an extra In atom in amorphous Ru80P20, relaxed from the largest voids, mean over sites
functional: DFT-r2SCAN
remark: not checked against measurements; a learned potential made the glass; other atoms move most in some hops
saddle-point solution energy of the lowest-barrier hop vs. bulk In: 2.79 eV

interstitial Y in amorphous W39Si23N38, initially placed in the largest voids and relaxed, averaged over sites
functional: PBEsol on r2SCAN geometries
remark: the same calculation in r2SCAN missed its lab check; a learned potential made the glass; an estimate, as the glass settled further at some sites; a lower path may be missing; the glass settled further at some sites; single hops understate the barrier to diffusion
saddle-point solution energy of the lowest-barrier hop vs. bulk Y: 0.04 eV

interstitial Ge in amorphous TaC, initially placed in the largest voids and relaxed, averaged over sites
functional: DFT-r2SCAN
remark: this method missed its lab check; a learned potential made the glass; an estimate, as the glass settled further at some sites; the glass settled further at some sites; some hops don't start from their lowest state; single hops understate the barrier to diffusion
saddle-point solution energy of the lowest-barrier hop vs. bulk Ge: 2.53 eV

an extra Ag atom in amorphous W39Si23N38, relaxed from the largest voids, mean over sites
functional: RPBE on r2SCAN geometries
remark: the same calculation in r2SCAN missed its lab check; a learned potential made the glass; an estimate, as the glass settled further at some sites; some hops end in hardly any well; single hops understate the barrier to diffusion
saddle-point solution energy of the lowest-barrier hop vs. bulk Ag: 2.87 eV

interstitial Mg in amorphous NbN, initially placed in the largest voids and relaxed, averaged over sites
functional: RPBE on r2SCAN geometries
remark: the same calculation in r2SCAN missed its lab check; a learned potential made the glass; an estimate, as the glass settled further at some sites; the glass settled further at some sites; single hops understate the barrier to diffusion
saddle-point solution energy of the lowest-barrier hop vs. bulk Mg: 1.65 eV

interstitial Ga in amorphous NbN, initially placed in the largest voids and relaxed, averaged over sites
functional: DFT-r2SCAN
remark: this method missed its lab check; a learned potential made the glass; other atoms move most in some hops; an estimate, as the glass settled further at some sites; single hops understate the barrier to diffusion
saddle-point solution energy of the lowest-barrier hop vs. bulk Ga: 3.20 eV

interstitial Y in amorphous Ni50Ta50, initially placed in the largest voids and relaxed, averaged over sites
functional: PBEsol on r2SCAN geometries
remark: not checked against measurements; a learned potential made the glass; other atoms move most in some hops
saddle-point solution energy of the lowest-barrier hop vs. bulk Y: 3.44 eV

interstitial Nb in amorphous Ni55W45, initially placed in the largest voids and relaxed, averaged over sites
functional: RPBE on r2SCAN geometries
remark: not checked against measurements; a learned potential made the glass; other atoms move most in some hops
saddle-point solution energy of the lowest-barrier hop vs. bulk Nb: 2.49 eV